First-principles data

Within r2SCAN+rVV10, the (010) surface plane of NiBiTe (Pmn21) (spin polarization neglected) is found to have a surface energy σ of 0.52 J m⁻².

Within DFT (r2SCAN), the (311) surface of Tm4NiTl (F-43m) (no spin) is found to have a surface energy σ of 1.26 J m⁻².

Within DFT (r2SCAN), the (210) surface of YCu4In (F-43m) is found to have a surface energy σ of 1.63 J m⁻².

The (110) surface plane of CdAg2GeTe4 (I-4) was studied in DFT (r2SCAN), where its surface energy σ equals 0.38 J m⁻².

The (001) surface of CuSiON (Cmce) was studied in DFT (r2SCAN), where its surface energy σ equals 1.82 J m⁻².

Within r2SCAN+rVV10, the (01-18) surface plane of SnCa3Se4 (R-3m) is found to have a surface energy σ of 0.48 J m⁻².

Within DFT (r2SCAN), the (211) surface of B2 ScIr (Pm-3m) is found to have a surface energy σ of 2.27 J m⁻².

Within r2SCAN+rVV10, the (021) surface plane of Li2SiS3 (Cc) is found to have a surface energy σ of 0.60 J m⁻².

Within DFT (r2SCAN), the (111) surface plane of spinel Cr2CoO4 (Fd-3m) is found to have a surface energy σ of 1.91 J m⁻².

The (10-11) surface plane of HfSc (P-6m2) was studied in DFT (r2SCAN), where its surface energy σ equals 1.62 J m⁻².

Within DFT (r2SCAN), the (211) surface of fcc Ir (Fm-3m) is found to have a surface energy σ of 3.01 J m⁻².

The (011) surface of Rb2CuTaTe4 (Fddd) was studied in DFT (r2SCAN), where its surface energy σ equals 0.13 J m⁻².

The (110) surface plane of Ni7Fe (Fm-3m) was studied in DFT (r2SCAN), where its surface energy σ equals 2.56 J m⁻².

The (001) surface plane of ZrAl3-type InPd3 was studied in DFT (r2SCAN), where its surface energy σ equals 1.59 J m⁻².

The (201) surface plane of GdLa2Si2 (P4/mbm) was studied in DFT (r2SCAN), where its surface energy σ equals 1.02 J m⁻².

The (041) surface plane of In3Sr7N2 (Cmmm) was studied in DFT (r2SCAN), where its surface energy σ equals 0.60 J m⁻².

Within DFT (r2SCAN), the (101) surface plane of In5RhLa (P4/mmm) is found to have a surface energy σ of 1.01 J m⁻².

Within DFT (r2SCAN), the (100) surface plane of Sn2TiO4 (P42/mbc) is found to have a surface energy σ of 0.29 J m⁻².

Within r2SCAN+rVV10, the (001) surface plane of HgAg2SiTe3S (Cm) (remark: may be polar) is found to have a surface energy σ of 0.63 J m⁻².

The (170) surface of V2B3 (Cmcm) was studied in DFT (r2SCAN), where its surface energy σ equals 3.01 J m⁻².

The (141) surface plane of PbRb4P2Se8 (Ibam) was studied in r2SCAN+rVV10 (remark: perhaps lowered by a distortion), where its surface energy σ equals 0.32 J m⁻².

The (311) surface of Y4PtZn (F-43m) was studied in DFT (r2SCAN), where its surface energy σ equals 1.16 J m⁻².

Within DFT (r2SCAN), the (20-21) surface plane of InHf2C MAX phase is found to have a surface energy σ of 2.01 J m⁻².

Within DFT (r2SCAN), the (112) surface plane of W2BaO6 (C2/m) is found to have a surface energy σ of 0.74 J m⁻².

The (10-10) surface plane of Pd3Nb13 (R-3m) was studied in DFT (r2SCAN), where its surface energy σ equals 2.47 J m⁻².

Within DFT (r2SCAN), the (100) surface of Pb2PtO4 (P42/mbc) is found to have a surface energy σ of 0.39 J m⁻².

The (110) surface plane of ordered ZnTe0.25Se0.5S0.25 (I-42m) was studied in DFT (r2SCAN), where its surface energy σ equals 0.40 J m⁻².

Within DFT (r2SCAN), the (011) surface plane of InCdAgS3 (C2221) is found to have a surface energy σ of 0.46 J m⁻².

Within DFT (r2SCAN), the (100) surface plane of Al5IrHf (P4/mmm) is found to have a surface energy σ of 1.60 J m⁻².

Within DFT (r2SCAN), the (111) surface plane of IrMoTi2 (Fm-3m) is found to have a surface energy σ of 2.91 J m⁻².

Within DFT (r2SCAN), the (110) surface plane of Al5Sc3O12 (Ia-3d) is found to have a surface energy σ of 2.26 J m⁻².

The (310) surface of BaPd4Bi2 (I4/mcm) was studied in DFT (r2SCAN), where its surface energy σ equals 0.72 J m⁻².